Computed values

When In₄Ga₂SbAs₅ (C2) is calculated with GGA-PBE (remark: doubtful: it includes the strain energy of another functional's geometry), the enthalpy of formation is -0.23 eV per atom.

When TiPt₂NiSi₄ (Pm) ((010)-plane biaxial strain: -1%) is calculated with GGA-PBEsol, the volume is 14.3 Å3/atom.